* Ca3PbS4 (space group I-43m): r2SCAN mass per unit volume 3.93 g/cm^3, formation energy with respect to competing phases 16 meV atom⁻¹, E_coh 4.60 eV/atom